Simulation summary

## CrO3 (Ama2)
LDA results
remark: doubtful: it includes the strain energy of another functional's geometry
ΔH_f: -1.7 eV per atom
measured: formation enthalpy -578 kJ/mol, or -1.5 eV/atom (298 K)